Formula; Symmetry; Functional; Formation enthalpy [eV/atom]
ScInBr6; R3; r2SCAN+rVV10; -1.5
Lu2Ni2Pb; Cmmm; r2SCAN+rVV10; -0.5
Tl4BS3Br; R3m; r2SCAN; -0.6
Ca2MgWO6; R3; LDA; -3.1
KNa2BP2; C2/m; r2SCANh; -0.5
Sr2AlHO3; I4mm; r2SCAN; -2.7
CaInN; P4/nmm; r2SCAN+rVV10; -0.7
Sc7Zr3Si6; Amm2; r2SCAN; -0.8